Computed values

According to r²SCAN+rVV10, the reaction [C4H9O3P]H* + MoF6 → [C4H9O3P]MoF5* + HF at a full inhibitor layer of butylphosphonic acid (bound by BuPO3H2 → PC4H10O3* + ½ H2; 5.4 per nm²), less one molecule per cell, on clean (110) facet of W (surface cell area 1.48 nm²) (remark: an unconfirmed saddle; the reference layer relaxed to a lower form) has a reacting H-F distance at the transition state of 0.96 Å, a reacting Mo-O distance at the transition state of 2.14 Å, a reacting O-H distance at the transition state of 2.03 Å and a reacting Mo-F distance at the transition state of 2.95 Å.